rVV10 run on Ta2VCN2 [Amm2], (010)-oriented surface, 17.8 Å thin film finished: WF = 4.57 eV
DFT-r2SCAN run on Hf2SnS6, neutral antisite Sn on the S sublattice (Sn_S) (next to 2 Hf and 1 Sn) in a sheet, supercell of 27 atoms (remark: doubtful) finished: WF = 5.46 eV
DFT-PBEsol run on MgNiO2 [R-3m], (11-20) surface, 7.4 Å film finished: WF = 3.91 eV
DFT-PBE run on Mg2Zn [C2/c], (001) surface, 7.5 Å film finished: WF = 3.86 eV
DFT-PBEsol run on C40 CrSi2 [P6222], (0001) surface, 4.2 Å film (remark: doubtful) finished: WF = 4.30 eV [observed: CrSi2 (P6222): work function = 3.7 eV]
AM05 run on tantalum [Im-3m], (001)-oriented surface, 21.3 Å thin film finished: WF = 3.75 eV [observed: work function = 4.15 eV (single crystal, (001) face)]
DFT-PBE run on LaGa2, (11-20) surface slab, thickness ~8 Å, Si replacing the outermost Ga atoms finished: WF = 3.84 eV
DFT-r2SCAN run on RuFe2Ni [P4/mmm], (110)-oriented surface, 8.4 Å thin film finished: WF = 4.78 eV